Simulation summary

We ran LAK on r²SCAN geometries on SnO2 (P42/mnm) doped on the Sn site at an atomic ratio Zr/(Zr + Sn) = 3.12% (8.6×10²⁰ cm⁻³) (periodic array of neutral dopants, at the undoped r2SCAN lattice, no spin-orbit coupling) (remark: the same calculation in HSE06 missed its lab check) and found that its theoretical change in the band gap on doping (between the host-like band edges) is 0.134 eV.
We ran transition-state theory on HSE06-D3(BJ)//r²SCAN+rVV10 on the reaction B(C2H5)3(g) → B(C2H5)2* + C2H5* (dissociative adsorption; B(C2H5)2 goes to the N atom and C2H5 to the Ga atom) at two top atoms that surface each other across a trough (bare Ga and bare N) on clean GaN(10-10) (1.32 nm² cell) (remark: r2SCAN+rVV10 missed its lab check on barriers) and found that its log10 of the rate constant of crossing the barrier in s⁻¹ (from the adsorbed state, 700 °C) is 10.4, its log10 of the rate constant of crossing the barrier in s⁻¹ (from the adsorbed state, 900 °C) is 10.9 and its log10 of the rate constant of crossing the barrier in s⁻¹ (from the adsorbed state, 1100 °C) is 11.2.
We ran GGA-PBEsol on pseudomorphic V on single-layer WS2 (remark: the same calculation in r2SCAN+rVV10 missed its lab check on wetting; the program warned about an electronic state) and found that its binding energy per atom of the first monolayer against free atoms (positive if bound) is 4.23 eV.
We ran r²SCAN-D4//ωB97X-D3(BJ) on the gas-phase ion-pair formation e⁻ + Cu(hfac)(vtms) → Cu(vtms)⁺ (rearranged) + hfac⁻ + e⁻ (hfac: hexafluoroacetylacetonato, vtms: vinyltrimethylsilane) (remark: not checked against measurements) and found that its thermochemical threshold energy at 0 K is 6.87 eV.
We ran PBE0-D3(BJ)/SMD//B3LYP-D4 on the scission of the germanium–oxygen bond in Ge(OH)3-OSiH3 (a molecular model for the oxide of SiGe) by HCl in water (3 further explicit waters, etchant at 1 mol/L, its parts already together, associative path) (remark: this method missed its lab check; the change with temperature is unreliable) and found that its log10 of the Eyring rate per bond in s⁻¹ (80 °C, 1 mol/L of preassociated etchant) is 6.1.
When atomic Br adsorbed on Si-terminated C54-TiSi2(111) is calculated with detailed balance with unit sticking on optB88-vdW//rev-vdW-DF2 (remark: the same calculation in rev-vdW-DF2 missed its lab check on binding energies), the log10 of the desorption rate constant in s⁻¹ (200 °C) is -16.0, the log10 of the desorption rate constant in s⁻¹ (300 °C) is -10.8 and the log10 of the desorption rate constant in s⁻¹ (400 °C) is -7.1.
When a Zn atom (neighbours O at 1.86, 1.92 and 1.96 Å; H at 1.77 Å; nearest metal Zn at 3.06 Å; 1.77 Å from the defect) at interstitial H (charge 0; as H on metal; nearest metals Zn at 1.8 Å, Zn at 1.9 Å, Zn at 3.0 Å, Ga at 3.2 Å and Zn at 3.3 Å) in amorphous oxide of Ga and Zn in the atomic ratio 1:1 is calculated with LAK on r²SCAN geometries (remark: a learned potential made the glass; the structure isn't a minimum in HSE06; the isotropic part lacks core polarization; this form is never the stable one in HSE06), the isotropic ⁶⁷Zn hyperfine coupling is -40.5 MHz, the principal ⁶⁷Zn hyperfine value (smallest in size) is -18.4 MHz, the principal ⁶⁷Zn hyperfine value (middle in size) is -46.7 MHz and the principal ⁶⁷Zn hyperfine value (largest in size) is -56.3 MHz.
We ran RPBE on rescaled r²SCAN geometries on a suspended (001)-oriented film, 1.77 nm in thickness, of niobium arsenide (I4_1md, #109) (12 atomic layers, unlike faces with the top one Nb-terminated, with 8.3 N atoms/nm² adsorbed in an ordered layer on the top face, 300 K, current along the less conductive in-plane <100> axis) (remark: not checked against measurements) and found that its ballistic conductance per width is 6.32 G₀/nm, its ballistic conductance per cross-sectional area is 0.275 ×10¹⁵ S/m², its ratio to the bulk's ballistic conductance per area is 5.14, its ratio to the bulk's conductivity (at the same constant relaxation time) is 4.10 and its ratio to the clean film's ballistic conductance (along the same crystal direction) is 1.02.